Simulation summary

| Crystal | Case | Theory | Remark | Energy of the crystal that it was cut from relative to the bulk monoclinic (P21/c) phase [meV per cation] |
|---|---|---|---|---|
| free-standing (001) slab of polar orthorhombic (Pca21) HfO2 with 4 cation layers | polar axis ∥ c, 2 (O → 2 F)/26 Å² on each face, +/− faces defined by as-cut P | r2SCAN+rVV10 | not checked against measurements | 44.8 |
| T-phase (P42/nmc) ZrO2 (001) film with 6 layers of metal ions and vacuum on both sides | top and bottom surfaces each with 1 × (3 O removed, 2 N put in their place) per 26 Å² in-plane cell, indices in the 3.6 × 3.6 × 5.2 Å basis | one-shot HSE06 on r2SCAN+rVV10 orbitals and geometries | not checked against measurements | 96.6 |
| a free-standing (001) film of 6 cation layers cut from tetragonal (P42/nmc) Hf0.5Zr0.5O2 | indexed on a 3.6 × 3.6 × 5.2 Å cell, Hf and Zr in alternate planes, with 1 H2O taken up on each face per 26 Å² cell | PBEsol on r2SCAN+rVV10 geometries | not checked against measurements | 106.7 |